| compound | space group | method | result |
|---|---|---|---|
| tetragonal Ta<sub>2</sub>Nb<sub>5</sub>Mo | I4/mmm | r2SCAN | mean net atomic charge of Ta from Bader analysis -0.10 e; mean net atomic charge of Nb from Bader analysis 0.18 e; mean net atomic charge of Mo from Bader analysis -0.71 e |
| Cu2Cr3TiS8 | R-3m | r2SCAN | mean net atomic charge of Cu from Bader analysis 0.64 e; mean net atomic charge of Cr from Bader analysis 1.40 e; mean net atomic charge of Ti from Bader analysis 1.87 e; mean net atomic charge of S from Bader analysis -0.92 e |